BaZrN2 (P4/nmm, no. 129) by a thermal average over PBEsol's bands (fitted to HSE06's) -> electrons' conductivity mass on HSE06's bands 0.302 mₑ
NiV2O4(SO3)2 (P-1, no. 2), gap: own, wavelength: 564, thickness: 200 by r²SCAN+U with independent particles and r²SCAN+U's gap, where absorption reaches 1 per μm (remark: by direct transitions alone, 0.10 eV above the indirect gap) -> photon energy at which absorption reaches 1 per μm 1.92 eV
TiNbO4 (Cmmm) by r2SCAN -> net magnetic moment 0.14 μB per atom
KZrF5 (P21/c, no. 14) by PBE0 -> formation energy -3.70 eV per atom
Pt4Ag (R-3m, no. 166) by r2SCAN -> formation energy -0.01 eV per atom
(110) HfTiIr surface (Imma, no. 74) by r2SCAN -> surface energy 2.44 J/m²
Ag3PSe4 (I-42m, no. 121) by r²SCAN+rVV10 -> net magnetic moment 0.00 μB per atom
Mg3VO4 (Pm-3m) by the spin-polarised Bethe-Salpeter equation (on G0W0's levels from HSE06) -> energy of the lowest d-d exciton by the Bethe-Salpeter equation 1.47 eV
La4MgMo2O12 (P-1, no. 2) by Boltzmann equation in r²SCAN+U -> share of the lattice thermal conductivity that is tunnelling between modes at 300 K by the Boltzmann equation in r2SCAN+U 18.16 %, mean width of the phonons, as a share of their frequency, in r2SCAN+U at 300 K 4.0 %
sigma-phase Nb2Rh by r2SCAN -> volume 16.6 Å³ per atom
CaMgGeO4 olivine, temperature: 300 by HSE06 -> lattice thermal conductivity in its best direction at 300 K by the Boltzmann equation in HSE06 6.98 W/(m K), mean lattice thermal conductivity with one isotope of each element at 300 K by the Boltzmann equation in HSE06 6.10 W/(m K), share of the heat-carrying phonons' scattering that is by four-phonon collisions at 300 K by the Boltzmann equation in HSE06 3.4 %, free path beyond which half of the heat is carried at 300 K by the Boltzmann equation in HSE06 37.3 nm, lattice thermal conductivity along a at 300 K by the Boltzmann equation in HSE06 4.53 W/(m K), lattice thermal conductivity along b at 300 K by the Boltzmann equation in HSE06 6.52 W/(m K)
RhBO3 (R-3c, no. 167) by r²SCAN+rVV10 -> bulk modulus 238 GPa
SrCdIn4 (Cmcm, no. 63) by r2SCAN -> density 6.66 g/cm³, energy above competing phases 39 meV/atom, cohesive energy 2.38 eV/atom, states at Fermi level 0.34 per eV per atom
D88 Zr5Si3 by r2SCAN -> phonon-limited resistivity at 300 K along the best direction in r2SCAN, with any correction for spin-orbit coupling 25.52 μΩ cm
MgHfN2 (R-3m, no. 166) by Meep, on r²SCAN with the gap of HSE06 -> efficiency of a flat lens's zone at 633 nm 69.3 %
La9ErO15 (P1) by HSE06 -> volume 16.0 Å³ per atom